[r²SCAN on r²SCAN+rVV10 geometries] surface-hydroxylated m-HfO₂(1̄11) (2.3 OH_t and 2.3 OH_br per nm²), surface O atom (bonded to H, O and Hf; donating an H bond to F; 0.2 Å below the adsorbate-free surface's top heavy atom) beside reacted XeF2 (split into Xe (on Hf) and 2 × F (on Hf)), adsorbate coverage of 0.76 per nm² (remark: other products may be lower; less sure, as electrons probably drifted into a level that the hole pulls down): Bader charge on O in the core-hole state, including the charge of the hole = -0.48 e
[DFT-r2SCAN] m-zirconia, Si_Zr-Va_O pair, charge state +2, at two O sites coordinated by 4 Zr at 2.15–2.27 Å and 3 Zr at 2.05–2.16 Å, respectively: net Bader charge of one oxygen atom located 0.4 Å from the centre of the defect = -1.53 e, net Bader charge of one oxygen atom located 2.3 Å from the centre of the defect = -1.50 e, net Bader charge of one zirconium atom located 2.3 Å from the centre of the defect = 2.65 e, net Bader charge of one oxygen atom located 2.5 Å from the centre of the defect = -1.50 e, net Bader charge of one oxygen atom located 2.6 Å from the centre of the defect = -1.29 e, net Bader charge of one oxygen atom located 2.7 Å from the centre of the defect = -1.51 e
[r²SCAN on r²SCAN+rVV10 geometries] Ru(0001) (clean surface), O atom (in C9H9O3Ru; bonded to C; one of 3 alike) of the adsorbed product of the step Ru(dmbd)(CO)3 → C9H9O3Ru* + H* (Ru(dmbd)(CO)3 dissociates at a C-H bond of one of the diene's methyls; dmbd = 2,3-dimethylbutadiene), adsorbate coverage of 0.99 per nm² (remark: the product may have lower forms; a charge-transfer final state, so the main line may lie higher): Bader charge on O in the core-hole state, including the charge of the hole = -0.73 e, screening electrons gained by the adsorbate with the core hole (Bader count, which overstates charge transfer) = 0.85
[DFT-r2SCAN] alpha-Al2O3 in R-3c, interstitial O, charge 0, atom: O with 1 O at 1.47 Å and 2 Al at 1.84 to 1.92 Å, part of the defect: ground-state q_Bader(O) = -0.89 e, Δq_Bader(O) relative to the pristine bulk = 0.78 e
[DFT-r2SCAN] ordered Hf₀.₅Zr₀.₅O₂ in Pc, No. 7, Mg_Hf-Hᵢ pair, polar orthorhombic phase, Hf and Zr in alternate (001) planes, charge -1, atom: O with 2 Zr at 2.08 to 2.21 Å, 1 Hf at 2.16 Å and 1 Mg at 2.16 Å, 2.2 Å from the defect: ground-state q_Bader(O) = -1.38 e, Δq_Bader(O) relative to the pristine bulk = -0.04 e
[DFT-r2SCAN] IGZO (InGaZnO₄) in P2/m, No. 10, Ga_Zn-Li_Zn pair, row-ordered Ga/Zn, charge state 0: net Bader charge of one oxygen atom located 3.4 Å from the centre of the defect = -1.30 e, Zn Bader charge averaged over 2 atoms located 3.6 Å from the center of the defect = 1.33 e, net Bader charge of one oxygen atom located 4.2 Å from the centre of the defect = -1.30 e
[r²SCAN on r²SCAN+rVV10 geometries] amorphous SiO₂ surface with OH at an areal density of 4.1 nm⁻², surface O atom (bonded to Si, and to Si of the adsorbate; 0.4 Å below the adsorbate-free surface's top heavy atom) beside the adsorbed product of the step O-SiH2I* + H2O → O-SiH2(OH)* + HI (earlier: SiH2I2 binds at O-H and loses I as HI), adsorbate coverage of 0.69 per nm² (remark: one small patch, and a learned potential made the glass; the surface is metastable, as it has a lower form; the product may have lower forms): Bader atomic charge q(O) in the electronic ground state = -1.62 e, Bader charge on O in the core-hole state, including the charge of the hole = -0.90 e
[r²SCAN on r²SCAN+rVV10 geometries] Si(100)-(2×1), with one OH and one H on each dimer, and every OH on the same side of the row, O atom (in O3Ru; bonded to Ru, and to Si of the surface; accepting an H bond from O) of reacted RuO4 (split into O2Ru (on Si) and 2 × O (on Si)), coverage 0.85 per nm² (remark: other products may be lower; less sure, as electrons probably drifted into a level that the hole pulls down): Bader charge on O in the core-hole state, including the charge of the hole = -0.84 e, screening electrons gained by the adsorbate with the core hole (Bader count, which overstates charge transfer) = 0.54
[DFT-r2SCAN] wurtzite ZnO in P63mc, Na on Zn's site next to interstitial H, charge 0, atom: O with 3 Zn at 1.92 Å and 1 Na at 2.18 Å, 2.2 Å from the defect: ground-state q_Bader(O) = -1.29 e, Δq_Bader(O) relative to the pristine bulk = -0.02 e